At the r2SCAN+rVV10 level, a surface Si atom (bonded to 3 Si, and to Si of the adsorbate; 0.3 Å below the adsorbate-free surface's top heavy atom) beside reacted trisilylamine (split into H8NSi3 (on Si) and H (on Si)) on bare Si(100), with buckled dimers (p(2×2)) (coverage 0.85 per nm²) (remark: other products may be lower) shows a d_min(Si–Si) of 2.36 angstrom, a d_max(Si–Si) of 2.41 angstrom and a Si–Si bond length to the adsorbate of 2.33 angstrom.